When hydrolysis of the Si–Ge bond in the SiGe cluster model SiH(SiH3)2-GeH3 by H2O in aqueous solution (3 additional explicit water molecules, pure water, direct pathway without an adduct) is calculated with ωB97M-V/SMD//B3LYP-D4 (remark: this method missed its lab check; ωB97M-V's barriers for Ge and SiGe are far above those from measured etch rates), the activation free energy at 25 °C (largest rise from the reactants or any earlier minimum) is 133.6 kJ mol⁻¹ and the per-bond log10 TST rate (rate in s⁻¹) in water alone at T = 25 °C is -10.6.
We ran LC-ωPBE-D3(BJ)/SMD//B3LYP-D4 on the wet-chemical step in which aqueous OH⁻ breaks the Si-F bond on post-halogen-etch silicon (modeled as the cluster SiH2(SiH3)-F) (associative pathway, 3 additional explicit waters, etchant concentration 1 mol/L) (remark: this method missed its lab check; rough, as its top isn't a saddle) and found that its activation free energy at 25 °C (largest rise from the reactants or any earlier minimum) is 36.7 kJ mol⁻¹ and its log10 of the Eyring rate constant per bond (s⁻¹) at 25 °C and 1 M etchant is 6.4.
We ran LC-ωPBE-D3(BJ)/SMD//B3LYP-D4 on the aqueous cleavage of the In-O bond of In(OH)2(H2O)-OIn(OH)2(H2O) (a cluster model of In2O3) by HF2⁻ with NH4⁺ (3 further explicit waters, etchant at 1 mol/L, its parts already together, an alternative to the lowest path found, a path on which the metal first binds the new group) (remark: this method missed its lab check; the metal has fewer neighbors than in many solids, so may react far more easily than its film; the metal may hold too few waters; ωB97M-V's barriers on metals are below measured ones; forms with a further bridge, which can be much lower, were left out) and found that its activation free energy at 25 °C (largest rise from the reactants or any earlier minimum) is 47.8 kJ mol⁻¹.
When the aqueous-phase Ge-Ge bond-breaking reaction of HF with GeH(SiH3)2-GeH3 (a model compound for SiGe) (3 more waters included explicitly, 1 mol dm⁻³ etchant, proceeds directly with no adduct) is calculated with LC-ωPBE-D3(BJ)/SMD//B3LYP-D4 (remark: this method missed its lab check; ωB97M-V's barriers for Ge and SiGe are far above those from measured etch rates), the activation free energy at 25 °C (largest rise from the reactants or any earlier minimum) is 181.6 kJ mol⁻¹ and the log10 of the Eyring rate constant per bond (s⁻¹) at 25 °C and 1 M etchant is -19.0.
We ran ωB97M-V/SMD//B3LYP-D4 on the cleavage of the Si-N bond in Si(NH2)2F-NHSiH3 (a Si3N4 model cluster) by aqueous F⁻ (microsolvated by 6 extra waters, 1 mol/L etchant, associative route, not the most favorable path found) (remark: this method missed its lab check; ωB97M-V's Si-N barriers are far below those from measured etch rates) and found that its activation free energy at 25 °C (largest rise from the reactants or any earlier minimum) is 62.8 kJ mol⁻¹.
When the wet-etch step in which aqueous F⁻ breaks the Sc-O bond of the Sc2O3 cluster model ScF2(H2O)-OSc(OH)2(H2O) (3 extra explicit H2O, [etchant] = 1 M, incoming ligand coordinates to the metal first) is calculated with ωB97M-V/SMD//B3LYP-D4 (remark: this method missed its lab check; the metal has fewer neighbors than in many solids, so may react far more easily than its film; the metal may hold too few waters; ωB97M-V's barriers on metals are below measured ones; forms with a further bridge, which can be much lower, were left out), the activation free energy at 25 °C (largest rise from the reactants or any earlier minimum) is 54.8 kJ mol⁻¹ and the log10 of the Eyring rate constant per bond (s⁻¹) at 25 °C and 1 M etchant is 3.2.
When rupture of the silicon–carbon bond of the low-k organosilicate model compound SiF3-CH3 by HF in an aqueous medium (1 further explicit water, etchant at 1 mol/L, associative path) is calculated with ωB97M-V/C-PCM//B3LYP-D4 (remark: this method missed its lab check), the activation free energy at 25 °C (largest rise from the reactants or any earlier minimum) is 158.3 kJ mol⁻¹ and the log10 of the Eyring rate constant per bond (s⁻¹) at 25 °C and 1 M etchant is -14.9.
We ran ωB97M-V/SMD//B3LYP-D4 on the aqueous oxidation of the Ge-Ge bond of Ge(SiH3)2(OH)-GeH3 (a cluster model of SiGe) by HO2⁻ (with 3 more explicit water molecules and 1 mol dm⁻³ etchant, oxidation in more than one step, not the most favourable route found) (remark: this method missed its lab check; ωB97M-V's barriers for Ge and SiGe are far above those from measured etch rates) and found that its activation free energy at 25 °C (largest rise from the reactants or any earlier minimum) is 84.2 kJ mol⁻¹.
When neutral aqueous hydrolysis of the Si–N linkage in a Si(OSiH3)3-NHSiH3 cluster representing silicon oxynitride (model with 3 extra explicit waters, reacting associatively in pure water) is calculated with r²SCAN-D4/SMD//B3LYP-D4 (remark: this method missed its lab check; ωB97M-V's Si-N barriers are far below those from measured etch rates), the activation free energy at 25 °C (largest rise from the reactants or any earlier minimum) is 70.0 kJ mol⁻¹ and the per-bond log10 TST rate (rate in s⁻¹) in water alone at T = 25 °C is 0.5.
When the aqueous cleavage of the Si-O bond of Si(OSiH3)2(OH)-OSiH3 (a cluster model of SiO2) by HF with HCl (3 further explicit waters, etchant at 1 mol/L, its parts already together, associative path) is calculated with r²SCAN-D4/SMD//B3LYP-D4 (remark: this method missed its lab check), the activation free energy at 25 °C (largest rise from the reactants or any earlier minimum) is 61.6 kJ mol⁻¹ and the log10 k (Eyring, per bond, k in s⁻¹, 25 °C, 1 M preassociated etchant) is 2.0.
We ran r²SCAN-D4/SMD//B3LYP-D4 on the aqueous cleavage of the Si-O bond of SiF2-O in the ring SiF2O(SiH2O)4 (a cluster model of SiO2) by acid hydrolysis with H3O⁺ (microsolvated by 3 extra waters, 1 mol/L etchant, associative route, not the most favorable path found) (remark: this method missed its lab check; probably too high, as the hydronium must stay beside the bond) and found that its activation free energy at 25 °C (largest rise from the reactants or any earlier minimum) is 74.8 kJ mol⁻¹.
We ran LC-ωPBE-D3(BJ)/SMD//B3LYP-D4 on the breaking of a residual Si–Cl bond in SiO2 (modeled as a Si(OSiH3)(OH)2-Cl cluster) by HF2⁻ in water (associative pathway, 3 additional explicit waters, etchant concentration 1 mol/L) (remark: this method missed its lab check) and found that its activation free energy at 25 °C (largest rise from the reactants or any earlier minimum) is 36.8 kJ mol⁻¹ and its log10 of the Eyring rate constant per bond (s⁻¹) at 25 °C and 1 M etchant is 6.3.
When Zr–O bond cleavage in Zr(OH)3-OZr(OH)3 (a cluster model of ZrO2) by H2SO4 in aqueous solution (3 extra explicit H2O, [preassociated etchant] = 1 M, via initial coordination of the entering group to the metal) is calculated with LC-ωPBE-D3(BJ)/SMD//B3LYP-D4 (remark: this method missed its lab check; the metal has fewer neighbors than in many solids, so may react far more easily than its film; the metal may hold too few waters; ωB97M-V's barriers on metals are below measured ones; forms with a further bridge, which can be much lower, were left out), the activation free energy at 25 °C (largest rise from the reactants or any earlier minimum) is 48.9 kJ mol⁻¹ and the log10 k (Eyring, per bond, k in s⁻¹, 25 °C, 1 M preassociated etchant) is 4.2.
We ran LC-ωPBE-D3(BJ)/SMD//B3LYP-D4 on the aqueous cleavage of the Si-Si bond of Si(OH)3-SiH3 (a cluster model of silicon) by water (helped by ethylenediamine) (3 further explicit waters, etchant at 1 mol/L, an alternative to the lowest path found, associative path) (remark: this method missed its lab check) and found that its activation free energy at 25 °C (largest rise from the reactants or any earlier minimum) is 59.6 kJ mol⁻¹.
We ran PBE0-D3(BJ)/SMD//B3LYP-D4 on the aqueous cleavage of the Ti-N bond of Ti(NH2)3-NHTi(NH2)3 (a cluster model of a nitrogen-rich nitride of Ti) by water (hydrolysis in pure water, 3 additional explicit water molecules) (remark: this method missed its lab check; the metal has fewer neighbors than in many solids, so may react far more easily than its film; the metal may hold too few waters; ωB97M-V's barriers on metals are below measured ones; forms with a further bridge, which can be much lower, were left out) and found that its activation free energy at 25 °C (largest rise from the reactants or any earlier minimum) is 28.6 kJ mol⁻¹ and its per-bond log10 TST rate (rate in s⁻¹) in water alone at T = 25 °C is 7.8.
When the aqueous cleavage of the Si-N bond of Si(NH2)3-NH2 (a cluster model of silicon nitride) by water (helped by NH4⁺) (microsolvated by 3 extra waters, 1 mol/L etchant, associative route, not the most favorable path found) is calculated with PBE0-D3(BJ)/SMD//B3LYP-D4 (remark: this method missed its lab check; ωB97M-V's Si-N barriers are far below those from measured etch rates), the activation free energy at 25 °C (largest rise from the reactants or any earlier minimum) is 44.5 kJ mol⁻¹.
We ran LC-ωPBE-D3(BJ)/SMD//B3LYP-D4 on the aqueous cleavage of the Zr-N bond of ZrF3-NHZr(OH)3 (a cluster model of the oxidised surface of a nitride of Zr) by H2O2 (keeping its O-O bond) (3 further explicit waters, etchant at 1 mol/L, a path on which the metal first binds the new group) (remark: this method missed its lab check; the metal has fewer neighbors than in many solids, so may react far more easily than its film; the metal may hold too few waters; ωB97M-V's barriers on metals are below measured ones; forms with a further bridge, which can be much lower, were left out) and found that its activation free energy at 25 °C (largest rise from the reactants or any earlier minimum) is 53.9 kJ mol⁻¹ and its log10 of the Eyring rate constant per bond (s⁻¹) at 25 °C and 1 M etchant is 3.4.
We ran LC-ωPBE-D3(BJ)/SMD//B3LYP-D4 on the acidic hydrolysis of Si(NH2)(OH)2-OSiH3 (a SiON cluster model) at the Si-O bond by H3O⁺ in aqueous solution (associative pathway, 3 additional explicit waters, etchant concentration 1 mol/L) (remark: this method missed its lab check; probably overstates the barrier, as another protonated group would leave first) and found that its activation free energy at 25 °C (largest rise from the reactants or any earlier minimum) is 31.7 kJ mol⁻¹ and its log10 of the Eyring rate constant per bond (s⁻¹) at 25 °C and 1 M etchant is 7.2.
We ran ωB97M-V/C-PCM//B3LYP-D4 on Ge–Ge bond cleavage in the SiGe cluster model Ge(SiH3)2(OH)-GeH3 by HF2⁻ in aqueous solution (3 more waters included explicitly, 1 mol dm⁻³ etchant, proceeds directly with no adduct) (remark: this method missed its lab check; ωB97M-V's barriers for Ge and SiGe are far above those from measured etch rates) and found that its activation free energy at 25 °C (largest rise from the reactants or any earlier minimum) is 137.0 kJ mol⁻¹ and its log10 of the Eyring rate constant per bond (s⁻¹) at 25 °C and 1 M etchant is -11.2.
We ran r²SCAN-D4/SMD//B3LYP-D4 on the wet-etch step in which aqueous HF2⁻ breaks the Ge-Si bond of the SiGe cluster model Ge(SiH3)(OH)2-SiH3 (associative pathway, 2 additional explicit waters, etchant concentration 1 mol/L) (remark: this method missed its lab check; ωB97M-V's barriers for Ge and SiGe are far above those from measured etch rates) and found that its activation free energy at 25 °C (largest rise from the reactants or any earlier minimum) is 131.9 kJ mol⁻¹ and its log10 of the Eyring rate constant per bond (s⁻¹) at 25 °C and 1 M etchant is -10.3.
When HF-induced Si–H bond breaking in the SiGe model cluster SiH(GeH3)F–H in water (associative pathway, 3 additional explicit waters, etchant concentration 1 mol/L) is calculated with LC-ωPBE-D3(BJ)/SMD//B3LYP-D4 (remark: this method missed its lab check), the activation free energy at 25 °C (largest rise from the reactants or any earlier minimum) is 65.8 kJ mol⁻¹ and the log10 of the Eyring rate constant per bond (s⁻¹) at 25 °C and 1 M etchant is 1.3.
When H3PO4-induced scission of the Ge–O linkage of Ge(OH)3-OH in the aqueous phase (microsolvated by 3 extra waters, 1 mol/L etchant, associative route, not the most favorable path found) is calculated with PBE0-D3(BJ)/SMD//B3LYP-D4 (remark: this method missed its lab check), the activation free energy at 25 °C (largest rise from the reactants or any earlier minimum) is 40.9 kJ mol⁻¹.
When the wet-etch step in which aqueous HF2⁻ breaks the Si-O bond of the SiO2 cluster model Si(OH)F2-OSiH3 (no further explicit waters, etchant at 1 mol/L, associative path) is calculated with DLPNO-CCSD(T)/CBS//B3LYP-D4 plus ωB97M-V/SMD solvation (remark: this method missed its lab check; with so few waters the separated reactants lie too high, so the etchant seems too reactive), the activation free energy at 25 °C (largest rise from the reactants or any earlier minimum) is 49.8 kJ mol⁻¹ and the log10 of the Eyring rate constant per bond (s⁻¹) at 25 °C and 1 M etchant is 4.1.
We ran r²SCAN-D4/SMD//B3LYP-D4 on the aqueous cleavage of the Ge-H bond of GeH(GeH3)2-H (a cluster model of germanium) by water (helped by HF) (3 further explicit waters, etchant at 1 mol/L, direct path with no adduct) (remark: this method missed its lab check; ωB97M-V's barriers for Ge and SiGe are far above those from measured etch rates) and found that its activation free energy at 25 °C (largest rise from the reactants or any earlier minimum) is 142.3 kJ mol⁻¹ and its log10 of the Eyring rate constant per bond (s⁻¹) at 25 °C and 1 M etchant is -12.1.
When the wet-etch step in which aqueous OH⁻ breaks the Si-Ge bond of the SiGe cluster model Si(GeH3)3-GeH3 (3 additional explicit water molecules, 1 M etchant, direct pathway without an adduct, not the lowest path found) is calculated with LC-ωPBE-D3(BJ)/SMD//B3LYP-D4 (remark: this method missed its lab check; ωB97M-V's barriers for Ge and SiGe are far above those from measured etch rates), the activation free energy at 25 °C (largest rise from the reactants or any earlier minimum) is 76.6 kJ mol⁻¹.
We ran ωB97M-V/SMD//B3LYP-D4 on the wet-etch step in which aqueous OH⁻ breaks the Ge-Sn bond of the GeSn cluster model Ge(OH)3-SnH3 (associative pathway, 3 additional explicit waters, etchant concentration 1 mol/L) (remark: this method missed its lab check) and found that its activation free energy at 25 °C (largest rise from the reactants or any earlier minimum) is 75.5 kJ mol⁻¹, its log10 of the Eyring rate constant per bond (s⁻¹) at 25 °C and 1 M etchant is -0.4 and its log10 of the dilute-limit bimolecular TST rate constant per bond in M⁻¹ s⁻¹ at 25 °C is -0.4.
When the aqueous cleavage of the Si-Si bond of Si(SiH3)F2-SiH3 (a cluster model of silicon) by HF with H3O⁺ (3 further explicit waters, etchant at 1 mol/L, its parts already together, associative path) is calculated with ωB97M-V/SMD//B3LYP-D4 (remark: this method missed its lab check), the activation free energy at 25 °C (largest rise from the reactants or any earlier minimum) is 107.1 kJ mol⁻¹ and the log10 k (Eyring, per bond, k in s⁻¹, 25 °C, 1 M preassociated etchant) is -6.0.
When wet-chemical oxidation of the Ge–Ge bond in the germanium model Ge(GeH3)(OH)2-GeH3 with aqueous Cl2 as the oxidant (3 additional explicit water molecules, 1 M etchant, single-step oxidation) is calculated with PBE0-D3(BJ)/SMD//B3LYP-D4 (remark: this method missed its lab check; ωB97M-V's barriers for Ge and SiGe are far above those from measured etch rates), the activation free energy at 25 °C (largest rise from the reactants or any earlier minimum) is 59.2 kJ mol⁻¹ and the log10 of the Eyring rate constant per bond (s⁻¹) at 25 °C and 1 M etchant is 2.4.
We ran LC-ωPBE-D3(BJ)/SMD//B3LYP-D4 on the aqueous cleavage of the Si-Ge bond of SiH2(GeH3)-GeH3 (a cluster model of SiGe) by water (3 further explicit waters, in pure water, an alternative to the lowest path found, direct path with no adduct) (remark: this method missed its lab check; rough, as a constrained structure stands in for a saddle; ωB97M-V's barriers for Ge and SiGe are far above those from measured etch rates) and found that its activation free energy at 25 °C (largest rise from the reactants or any earlier minimum) is 138.4 kJ mol⁻¹.
When the aqueous cleavage of the Si-Si bond of SiH(OSiH3)2-SiH3 (a cluster model of silicon's native oxide) by HF (microsolvated by 3 extra waters, 1 mol/L etchant, associative route, not the most favorable path found) is calculated with ωB97M-V/SMD//B3LYP-D4 (remark: this method missed its lab check), the activation free energy at 25 °C (largest rise from the reactants or any earlier minimum) is 89.1 kJ mol⁻¹.
When the aqueous cleavage of the Si-O bond of SiF2-O in the ring SiF2O(SiH2O)4 (a cluster model of SiO2) by HF (microsolvated by 3 extra waters, 1 mol/L etchant, associative route, not the most favorable path found) is calculated with LC-ωPBE-D3(BJ)/SMD//B3LYP-D4 (remark: this method missed its lab check), the activation free energy at 25 °C (largest rise from the reactants or any earlier minimum) is 47.8 kJ mol⁻¹.
We ran r²SCAN-D4/SMD//B3LYP-D4 on Si(OH)3–OSiF3 + H3O⁺(aq) (Si–O acid hydrolysis, SiO2 cluster model) (associative pathway, 3 additional explicit waters, etchant concentration 1 mol/L) (remark: this method missed its lab check; probably too high, as the hydronium must stay beside the bond) and found that its activation free energy at 25 °C (largest rise from the reactants or any earlier minimum) is 75.1 kJ mol⁻¹ and its log10 of the Eyring rate constant per bond (s⁻¹) at 25 °C and 1 M etchant is -0.4.